{"compound": "Ge31Si", "space_group": "P-4m2", "method": "r²SCAN", "incompressibility [GPa]": 72}
{"compound": "cubic LiScPt", "space_group": "F-43m, #216", "method": "r²SCAN", "incompressibility [GPa]": 76}
{"compound": "hexagonal RhPdBeAl5", "space_group": "P-6m2, #187", "method": "r²SCAN", "incompressibility [GPa]": 142}
{"compound": "orthorhombic LaMg7Al5", "space_group": "Imm2, #44", "method": "r²SCAN", "incompressibility [GPa]": 56}